Task: estimate the DFT (r2SCAN) result for SiC in Pmc21 (element: Cu).
Answer: mean copper binding energy at interstitial sites -4.96 eV and volume increase of the Cu-filled structure relative to the unfilled host 1.8 %